compound	space group	method	result
rhombohedral Sr2Pd3Si	R-3m	HSE06	calculated band gap 0.00 eV
LiTlOsCl6	P-31c	r2SCAN+rVV10	formation energy -1.10 eV/atom